{"compound": "NiCoSi₂As₂ (112̄0)", "space_group": "R3m", "system": "t_film = 6.1 Å", "method": "GGA-PBE", "surface energy σ [J m⁻²]": 0.71}
{"compound": "IrO2", "space_group": "P42/mnm", "system": "(100) surface, 6.7 Å film", "method": "GGA-PBEsol", "surface energy σ [J m⁻²]": 2.26}
{"compound": "NbCrGe", "space_group": "P-62m", "system": "(10-10) surface, 5.8 Å film", "method": "GGA-PBEsol", "remark": "doubtful", "surface energy σ [J m⁻²]": 2.78}
{"compound": "chalcopyrite BeSiAs2", "space_group": "I-42d", "system": "(110) surface, 3.8 Å film", "method": "WC", "remark": "doubtful: it includes the strain energy of another functional's geometry", "surface energy σ [J m⁻²]": 0.81}
{"compound": "MoW (010)", "space_group": "Cmmm", "system": "t_film = 9.0 Å", "method": "PET-MAD-S 1.6 (machine-learned potential)", "surface energy σ [J m⁻²]": 3.25}
{"compound": "Mo₆Ti (110)", "space_group": "C2/m", "system": "t_film = 8.6 Å", "method": "PET-OMat-S (machine-learned potential)", "surface energy σ [J m⁻²]": 2.94}
{"compound": "monoclinic Nb₆C₅ (110)", "space_group": "C2/m", "system": "t_film = 13.6 Å", "method": "GGA-PBE", "surface energy σ [J m⁻²]": 2.69}
{"compound": "IrCoSi₄ (101)", "space_group": "P4/mmm", "system": "t_film = 12.8 Å", "method": "vdW-DF", "remark": "doubtful: it includes the strain energy of another functional's geometry", "surface energy σ [J m⁻²]": 1.07}
{"compound": "silicon dioxide (010)", "space_group": "Pna2₁", "system": "t_film = 7.1 Å", "experiment": "SiO2 (amorphous): mean surface energy 0.27 J/m² (surface enthalpy)", "method": "rigid-ion Morse (force field)", "remark": "doubtful", "surface energy σ [J m⁻²]": 2.03}
{"compound": "dhcp aluminium (0001)", "system": "t_film = 7.1 Å", "experiment": "Al (Fm-3m): mean surface energy 0.98 J/m² (crystal-vapor)", "method": "SCAN", "surface energy σ [J m⁻²]": 0.90}
{"compound": "HgCd₂S₂Se (010)", "space_group": "Cm", "system": "t_film = 4.1 Å", "method": "PET-MAD-S 1.6 (machine-learned potential)", "surface energy σ [J m⁻²]": 0.30}
{"compound": "Mo₃W₂ (100)", "space_group": "C2/m", "system": "t_film = 12.8 Å", "method": "EAM (force field)", "surface energy σ [J m⁻²]": 2.54}
{"compound": "Ni₂PtFe (110)", "space_group": "Pmmm", "system": "t_film = 8.4 Å", "method": "SevenNet-l3i5 (machine-learned potential)", "surface energy σ [J m⁻²]": 1.86}
{"compound": "Sn₈AuPd (010)", "space_group": "C222", "system": "t_film = 17.7 Å", "method": "PET-OMAD-S (machine-learned potential)", "surface energy σ [J m⁻²]": 0.40}
{"compound": "NaCl-type scandium monosulphide (110)", "system": "t_film = 7.3 Å", "method": "GGA-PBEsol", "surface energy σ [J m⁻²]": 1.13}
{"compound": "h-ZrRuP", "space_group": "P-62m", "system": "(10-10) surface, 5.6 Å film", "method": "GGA-PBE", "remark": "doubtful: it includes the strain energy of another functional's geometry", "surface energy σ [J m⁻²]": 2.23}